Within Boltzmann equation in r2SCAN+U, monoclinic Co1 Cu2 O5 Si1 (No. 12) (remark: without scattering by spins) is found to have a κ$_{lat}$ anisotropy (most conductive over least conductive direction) at T = 300 K calculated with r2SCAN+U of 2.86, a r2SCAN+U phonon thermal conductivity at 300 K in the direction of poorest heat conduction of 2.54 W/(m·K) and an average lattice thermal conductivity at 300 K from the Boltzmann transport equation with r2SCAN+U of 4.67 W/(m·K). Within Boltzmann equation in r2SCAN+U, monoclinic Ga1 Ni1 O8 W2 (No. 7) (remark: without scattering by spins) is found to have a κ$_{lat}$ anisotropy (most conductive over least conductive direction) at T = 300 K calculated with r2SCAN+U of 1.53, a r2SCAN+U phonon thermal conductivity at 300 K in the direction of poorest heat conduction of 5.10 W/(m·K) and an average lattice thermal conductivity at 300 K from the Boltzmann transport equation with r2SCAN+U of 6.08 W/(m·K).